r2SCAN with spin–orbit coupling predicts that hole transport in tetragonal Sr4SeS3 in P4/mmm, #123 has a thermoelectric power at 600 K and a carrier density of 1e+18 cm⁻³ of 592 μV/K, a thermoelectric power at 600 K and a carrier density of 1e+19 cm⁻³ of 395 μV/K, a thermoelectric power at 600 K and a carrier density of 1e+20 cm⁻³ of 210 μV/K and a thermoelectric power at 600 K and a carrier density of 1e+21 cm⁻³ of 89 μV/K.
HSE06 with spin–orbit coupling predicts that electron carriers in triclinic Zn6VO4(PO4)3 in P1, #1 (remark: The electrons are so heavy that they may hop rather than move in bands, which the calculation assumes) has a thermoelectric power at 600 K and a carrier density of 1e+18 cm⁻³ of -761 μV/K, a thermoelectric power at 600 K and a carrier density of 1e+19 cm⁻³ of -563 μV/K, a thermoelectric power at 600 K and a carrier density of 1e+20 cm⁻³ of -364 μV/K and a thermoelectric power at 600 K and a carrier density of 1e+21 cm⁻³ of -160 μV/K.
r2SCAN with spin–orbit coupling gives hole transport in monoclinic Ag2GeF6 in P2_1/c, #14 (remark: The holes are so heavy that they may hop rather than move in bands, which the calculation assumes) a thermoelectric power at 600 K and a carrier density of 1e+18 cm⁻³ of 861 μV/K, a thermoelectric power at 600 K and a carrier density of 1e+19 cm⁻³ of 663 μV/K, a thermoelectric power at 600 K and a carrier density of 1e+20 cm⁻³ of 465 μV/K and a thermoelectric power at 600 K and a carrier density of 1e+21 cm⁻³ of 266 μV/K.
r2SCAN with spin–orbit coupling gives hole transport in cubic Pd3Ga7 in Im-3m, #229 (remark: The undoped crystal's own electrons and holes change the coefficient by 10 μV/K or more up to 10²¹ per cm³ at 300 K, up to 10²¹ at 600 K and up to 10²¹ at 900 K, and the second set's often at heavier doping and lower temperature too. Those values hang on the overlap, and on giving electrons and holes the same relaxation time. HSE06 gives these bands no gap) a thermoelectric power at 600 K and a carrier density of 1e+18 cm⁻³ of 3 μV/K, a thermoelectric power at 600 K and a carrier density of 1e+19 cm⁻³ of 3 μV/K, a thermoelectric power at 600 K and a carrier density of 1e+20 cm⁻³ of 3 μV/K and a thermoelectric power at 600 K and a carrier density of 1e+21 cm⁻³ of 1 μV/K.
HSE06 with spin–orbit coupling gives electron carriers in Ni3Ti-type HfPd3 a thermoelectric power at 600 K and a carrier density of 1e+18 cm⁻³ of 3 μV/K, a thermoelectric power at 600 K and a carrier density of 1e+19 cm⁻³ of 3 μV/K, a thermoelectric power at 600 K and a carrier density of 1e+20 cm⁻³ of 3 μV/K and a thermoelectric power at 600 K and a carrier density of 1e+21 cm⁻³ of 4 μV/K.
r2SCAN with spin–orbit coupling gives hole transport in trigonal CaZn2As2 in P-3m1, #164 (remark: The undoped crystal's own electrons and holes change the coefficient by 10 μV/K or more up to 10¹⁸ per cm³ at 900 K, and the second set's often at heavier doping and lower temperature too. Those values hang on the gap, and on giving electrons and holes the same relaxation time. r2SCAN usually makes a gap too narrow. HSE06 gives these bands a gap of 1.18 eV) a thermoelectric power at 600 K and a carrier density of 1e+18 cm⁻³ of 499 μV/K, a thermoelectric power at 600 K and a carrier density of 1e+19 cm⁻³ of 308 μV/K, a thermoelectric power at 600 K and a carrier density of 1e+20 cm⁻³ of 145 μV/K and a thermoelectric power at 600 K and a carrier density of 1e+21 cm⁻³ of 58 μV/K.
r2SCAN with spin–orbit coupling predicts that electron carriers in monoclinic Cu2ZnGeTe3S in Cm, #8 (remark: The undoped crystal's own electrons and holes change the coefficient by 10 μV/K or more up to 10¹⁹ per cm³ at 300 K, up to 10²⁰ at 600 K and up to 10²⁰ at 900 K, and the second set's often at heavier doping and lower temperature too. Those values hang on the overlap, and on giving electrons and holes the same relaxation time. r2SCAN can close a real gap. HSE06 gives these bands a gap of 0.41 eV) has a thermoelectric power at 600 K and a carrier density of 1e+18 cm⁻³ of -12 μV/K, a thermoelectric power at 600 K and a carrier density of 1e+19 cm⁻³ of -34 μV/K, a thermoelectric power at 600 K and a carrier density of 1e+20 cm⁻³ of -104 μV/K and a thermoelectric power at 600 K and a carrier density of 1e+21 cm⁻³ of -53 μV/K.
r2SCAN with spin–orbit coupling predicts that electron carriers in tetragonal CuMg2GaSe4 in I-42m, #121 has a thermoelectric power at 600 K and a carrier density of 1e+18 cm⁻³ of -361 μV/K, a thermoelectric power at 600 K and a carrier density of 1e+19 cm⁻³ of -177 μV/K and a thermoelectric power at 600 K and a carrier density of 1e+20 cm⁻³ of -71 μV/K.
HSE06 with spin–orbit coupling gives hole transport in alpha-Na3AlH6 a thermoelectric power at 600 K and a carrier density of 1e+18 cm⁻³ of 680 μV/K, a thermoelectric power at 600 K and a carrier density of 1e+19 cm⁻³ of 482 μV/K, a thermoelectric power at 600 K and a carrier density of 1e+20 cm⁻³ of 286 μV/K and a thermoelectric power at 600 K and a carrier density of 1e+21 cm⁻³ of 114 μV/K.
HSE06 with spin–orbit coupling predicts that hole transport in hexagonal BaNb4O11 in P6_322, #182 has a thermoelectric power at 600 K and a carrier density of 1e+18 cm⁻³ of 786 μV/K, a thermoelectric power at 600 K and a carrier density of 1e+19 cm⁻³ of 588 μV/K, a thermoelectric power at 600 K and a carrier density of 1e+20 cm⁻³ of 391 μV/K and a thermoelectric power at 600 K and a carrier density of 1e+21 cm⁻³ of 202 μV/K.
r2SCAN with spin–orbit coupling gives electron carriers in monoclinic BiCuO2 in C2/m, #12 (remark: The undoped crystal's own electrons and holes change the coefficient by 10 μV/K or more up to 10¹⁸ per cm³ at 900 K, and the second set's often at heavier doping and lower temperature too. Those values hang on the gap, and on giving electrons and holes the same relaxation time. r2SCAN usually makes a gap too narrow. HSE06 gives these bands a gap of 1.86 eV) a thermoelectric power at 600 K and a carrier density of 1e+18 cm⁻³ of -474 μV/K, a thermoelectric power at 600 K and a carrier density of 1e+19 cm⁻³ of -280 μV/K and a thermoelectric power at 600 K and a carrier density of 1e+20 cm⁻³ of -112 μV/K.
r2SCAN with spin–orbit coupling predicts that electron carriers in hexagonal CaAgAs in P-62m, #189 (remark: The undoped crystal's own electrons and holes change the coefficient by 10 μV/K or more up to 10¹⁸ per cm³ at 300 K, up to 10¹⁹ at 600 K and up to 10¹⁹ at 900 K, and the second set's often at heavier doping and lower temperature too. Those values, of which some even have their sign reversed, hang on the gap, and on giving electrons and holes the same relaxation time. r2SCAN usually makes a gap too narrow. HSE06 gives these bands a gap of 0.07 eV) has a thermoelectric power at 600 K and a carrier density of 1e+18 cm⁻³ of 21 μV/K, a thermoelectric power at 600 K and a carrier density of 1e+19 cm⁻³ of -64 μV/K and a thermoelectric power at 600 K and a carrier density of 1e+20 cm⁻³ of -56 μV/K.
r2SCAN with spin–orbit coupling predicts that hole transport in rhombohedral MgGa2Se2S2 in R-3m, #166 has a thermoelectric power at 600 K and a carrier density of 1e+18 cm⁻³ of 743 μV/K, a thermoelectric power at 600 K and a carrier density of 1e+19 cm⁻³ of 545 μV/K, a thermoelectric power at 600 K and a carrier density of 1e+20 cm⁻³ of 348 μV/K and a thermoelectric power at 600 K and a carrier density of 1e+21 cm⁻³ of 156 μV/K.
HSE06 with spin–orbit coupling gives holes in Y4C7 in P21/c a thermoelectric power at 600 K and a carrier density of 1e+18 cm⁻³ of 96 μV/K, a thermoelectric power at 600 K and a carrier density of 1e+19 cm⁻³ of 302 μV/K, a thermoelectric power at 600 K and a carrier density of 1e+20 cm⁻³ of 142 μV/K and a thermoelectric power at 600 K and a carrier density of 1e+21 cm⁻³ of 62 μV/K.
HSE06 with spin–orbit coupling predicts that hole transport in orthorhombic ScAsS3 in Pnma, #62 has a thermoelectric power at 600 K and a carrier density of 1e+18 cm⁻³ of 668 μV/K, a thermoelectric power at 600 K and a carrier density of 1e+19 cm⁻³ of 469 μV/K, a thermoelectric power at 600 K and a carrier density of 1e+20 cm⁻³ of 273 μV/K and a thermoelectric power at 600 K and a carrier density of 1e+21 cm⁻³ of 90 μV/K.
HSE06 with spin–orbit coupling predicts that electron carriers in cubic Mg3ZnS4 in P-43m, #215 has a thermoelectric power at 600 K and a carrier density of 1e+18 cm⁻³ of -408 μV/K, a thermoelectric power at 600 K and a carrier density of 1e+19 cm⁻³ of -218 μV/K and a thermoelectric power at 600 K and a carrier density of 1e+20 cm⁻³ of -73 μV/K.